Computed values

Neutral Ba_Pd in BaPdP (#187) (24-atom cell, from the pure elements) was studied in rev-vdW-DF2 (remark: doubtful: it includes the strain energy of another functional's geometry), where its E_form equals 1.95 eV.
Neutral Vac_O in Ca3RhFeO6 (#167) (44-atom cell, from the pure elements) was studied in DFT (r2SCAN), where its E_form equals 3.78 eV.
Within DFT-PBEsol, a neutral O interstitial in Cd5Zn3S7Te (Cm) (32-atom cell, from the pure elements) is found to have an E_form of -0.39 eV.
Within vdW-DF-cx, neutral Vac_Tl in TlI-type thallium bromide (24-atom cell, Br-rich) is found to have an E_form of -0.04 eV.
Within hybrid DFT (HSE06), neutral C_N (site 1 of 3) in Nb5MoC3N3 (#156) (48-atom cell, from the pure elements) (remark: doubtful: it includes the strain energy of another functional's geometry) is found to have an E_form of 1.59 eV.
Neutral Vac_Fe in CaFeOSe (#62) (32-atom cell, from the pure elements) was studied in DFT-PBEsol, where its E_form equals 0.26 eV.
Within r2SCAN+D3(BJ)-ATM, a neutral Si vacancy (site 5 of 5) in Ti3Si5C8 (Pm) (32-atom cell, from the pure elements) (remark: doubtful: the cell, or its vacuum, may be too small for this result) is found to have an E_form of 6.60 eV.
Within DFT (r2SCAN), neutral Vac_Mg in Ba3MgAg3 (#2) (28-atom cell, from the pure elements) is found to have an E_form of 0.65 eV.
Neutral Vac_O (site 3 of 3) in double perovskite La2NiPtO6 (40-atom cell, from the pure elements) was studied in hybrid DFT (HSE06) (remark: doubtful: it includes the strain energy of another functional's geometry), where its E_form equals 2.85 eV.
Neutral Vac_Sb (4-fold site) in Sr2MgPd4Sb3 (#115) (30-atom cell, from the pure elements) was studied in r2SCAN+SOC (remark: doubtful: it includes the strain energy of another functional's geometry), where its E_form equals 3.64 eV.
Within PET-OMat-S (machine-learned potential), neutral Sb_Hf (15-fold site) in Hf10PtSb5 (#5) (32-atom cell, from the pure elements) is found to have an E_form of 1.32 eV.
A neutral Se vacancy (next to 1 Al and 1 Ga) in In4Ga3AlSe8 (P-42m) (32-atom cell, from the pure elements) was studied in OFR2 (remark: doubtful: it includes the strain energy of another functional's geometry), where its E_form equals 2.47 eV.